Calculated properties

monoclinic Ta₄Co₇Cu [#12] ((100) in-plane biaxial strain of -1%) was studied in MACE-MPA-0 (machine-learned potential), where its volume equals 12.7 Å³ per atom.
orthorhombic YSc₂InN₄ [#25] (biaxially strained by +2% in the (001) plane, cell otherwise fixed) was studied in WC, where its calculated bandgap equals 0.65 eV.
Within PBEsol+D3, orthorhombic Sb₂SSeI₂ [#31] ([100]–[001] shear strain: +3.6%) is found to have an electron effective mass m* of 0.31 mₑ.
Within PW91, monoclinic TaNbBi₂ [#8] is found to have a calculated bandgap of 0.00 eV.
SnSi3O8 [C2/m] (-0.5% biaxial strain in the (100) plane) was studied in HSE06@PBE, where its calculated minimum direct energy gap equals 5.577 eV.
Measurements on unstrained GaAs0.5Sb0.5 (alloy, F-43m) find a band gap of 0.81 eV. Within DFT-PBE, Ga2AsSb [Pmm2] (+2% biaxial strain in the (001) plane, other dimensions held) is found to have a calculated bandgap of 0.00 eV.
tetragonal Sr₂HfSnO₆ [#87] (+2% uniaxial strain parallel to [110]) was studied in DFT (LDA) (remark: doubtful), where its distance from oxygen to the furthest atom in its first coordination sphere equals 2.078 Å.
monoclinic HfZrO₄ [#14] ([001]–[010] shear strain: +1.12%) was studied in DFT-PBE, where its hole eff. mass (directional harmonic avg.) equals 1.884 mₑ.
Within WC, hexagonal Ir₂Si [#194] (lattice parameters set to Ni₂Si values) is found to have a density of states within about 0.2 eV of the Fermi energy of 0.350 states/eV per atom.
Within rVV10, Al2NP [R3m] (remark: without LO-TO splitting) is found to have a top zone-centre optical mode of 623 cm-1.
monoclinic Zn₄Te₂SSe [#5] (C2-ordered) was studied in Stillinger-Weber (force field), where its polycrystalline transverse sound velocity equals 2.507 km s⁻¹ and its elastic-constant Debye temperature T_D equals 286.3 K.
When HfO2 (phase not stated) is measured, the smallest direct gap is 5.9 eV. rutile HfO₂ was studied in HSEsol, where its calculated minimum direct energy gap equals 5.514 eV.
Within DFT (LDA), tetragonal CuAlSiSe₄ [#82] ((001) in-plane biaxial strain of -3%) is found to have an E(ε) − E(0) of 10.81 meV atom⁻¹ and a mean in-plane stress σ_∥ (positive = tensile) of -2.796 GPa.
Within WC, a sheet of NiPS₃ (biaxially strained in plane by +4.5%) (remark: doubtful) is found to have a calculated bandgap of 0.00 eV.
MgSnZn2O4 [C2/m] was studied in SevenNet-0 (machine-learned potential), where its formation enthalpy equals -1.48 eV per atom.
Within DFT-PBEsol, antiperovskite Sc₃InN is found to have an incompressibility of 115 GPa.